At the unimolecular rate theory on r2SCAN-D4//PBE0-D3(BJ) level, gaseous cyclo[C(CO)CHCHCHCH] (p = 10 Pa, p(N2) = 100 Pa) (remark: the same calculation in ωB97M-V missed its lab check on main-group rates; faster routes may be missing; the fastest channel needs a change of spin, so may be far slower) shows a log10 of an upper bound on the total one-step unimolecular decomposition rate in s⁻¹ at 100 °C of -26.0, a log10 of an upper bound on the total one-step unimolecular decomposition rate in s⁻¹ at 200 °C of -16.5, a log10 of an upper bound on the total one-step unimolecular decomposition rate in s⁻¹ at 300 °C of -10.4 and a log10 of an upper bound on the total one-step unimolecular decomposition rate in s⁻¹ at 400 °C of -6.2.
According to unimolecular rate theory on CCSD(T)//PBE0-D3(BJ), gaseous CoF2 (10 Pa in 100 Pa of N2) (remark: the same calculation in ωB97M-V missed its lab check on main-group rates; the program warned about an electronic state; a large T1 diagnostic) has a log10 of an upper bound on the total one-step unimolecular decomposition rate in s⁻¹ at 100 °C of -65.4, a log10 of an upper bound on the total one-step unimolecular decomposition rate in s⁻¹ at 200 °C of -49.2, a log10 of an upper bound on the total one-step unimolecular decomposition rate in s⁻¹ at 300 °C of -38.8 and a log10 of an upper bound on the total one-step unimolecular decomposition rate in s⁻¹ at 400 °C of -31.4.